First-principles data

Q: What does GGA-PBEsol give for Br6 Cs2 Ge1 Sn1 in P4/m (+0.8% biaxial strain in the (100) plane)?
A: The cell parameter along the c axis is 5.683 Å, the ρ_calc is 4.364 g/cm³, the nearest-neighbor distance averaged over all atoms is 2.981 Å, the shortest Br–X distance (X in the first shell) is 2.736 Å, the longest Br–X distance (X = first-shell neighbor) is 2.890 Å and the perpendicular strain ε⊥ along the (100) normal is -0.739 %.

Q: What does GGA-PBEsol give for ordered Cd0.5Zn0.5O in P-4m2 (-1.5% uniaxial strain along [100])?
A: The cell parameter along the c axis is 4.970 Å, the ρ_calc is 6.295 g/cm³, the nearest-neighbor distance averaged over all atoms is 2.033 Å, the shortest Cd–X distance (X in the first shell) is 2.187 Å, the longest Cd–X distance (X = first-shell neighbor) is 2.189 Å and the avg. transverse strain εT is 0.556 %.